Computed values

formula; space group; system; functional; remark; result
ordered InSe0.5S0.5; P-6m2, #187; -; PET-OMAD-S+D3(BJ) (machine-learned potential); -; lowest optical phonon at the zone centre (negative if imaginary) 22.78 cm⁻¹
NiSe2; Pbca; on the lattice of PdSe2; BLYP; -; density of states within about 0.4 eV of the Fermi level 0.765 states/eV per atom
Bi2SSeTe; Pm, #6; -; HSE06+D3(BJ); -; theoretical smallest direct gap 0.772 eV
Lu2Co3NiSi4; Ibam, #72; Ibam site ordering, fraction of unlike pairs = 25%; BEEF-vdW; doubtful: it includes the strain energy of another functional's geometry; formation energy -0.75 eV per atom
Al2TiN3; Cmmm, #65; -; GGA-PBEsol; -; "density of states within about 0.4 eV of the Fermi level 0.197 states/eV per atom; shear modulus (Hill average) 203.4 GPa; Young's modulus (Hill average) 487.6 GPa; Poisson's ratio (Hill average) 0.199; longitudinal speed of sound in a polycrystal 10.89 km/s; transverse speed of sound in a polycrystal 6.678 km/s"
Ta5Sb; P-62m, #189; -; MS-B86bl; -; theoretical band gap 0.00 eV
BaIrRh2In4; R-3m; -; PET-OMAD-S (machine-learned potential); -; lowest optical phonon at the zone centre (negative if imaginary) 65.54 cm⁻¹
InTaO4; C2, #5; -; SCAN+rVV10; doubtful: it includes the strain energy of another functional's geometry; energy relative to the P2/c order 42.30 meV/atom
ordered Ir2Mg0.5Zn0.5Hf; I4/mmm, #139; -; MS1; -; formation energy -0.73 eV per atom
ScTi3Bi2P2; P3m1; -; DFT-LDA; -; lowest optical phonon at the zone centre (negative if imaginary) 66.25 cm⁻¹
RbGaAsH; P6_3mc, #186; lattice fixed to that of RbAlAsH; MACE-MPA-0+D3(BJ) (machine-learned potential); -; "elastic constant C44 22.13 GPa; Poisson's ratio (Hill average) 0.258; longitudinal speed of sound in a polycrystal 3.845 km/s; transverse speed of sound in a polycrystal 2.196 km/s; elastic Debye temperature 256.9 K"
Sc6AlSn; P4/mmm; +4.5% shear strain between [001] and [100]; r²SCAN; -; theoretical band gap 0.00 eV
AgNCO; Pm; -; r²SCAN+rVV10; -; volume 13.3 Å³ per atom
Sn4ZnTe5; I4/mmm, #139; -; PET-OMat-S (machine-learned potential); -; volume 31.3 Å³ per atom
Na3Ba2SrAsSb2; Amm2, #38; -; r²SCAN; -; "lattice constant a 4.916 Å; lattice constant b 14.31 Å; lattice constant c 8.391 Å; density 4.216 g/cm³; mean distance to the nearest neighbour 3.224 Å"
C8H6O4; P-1; at 1 GPa; TASK; -; theoretical band gap 3.15 eV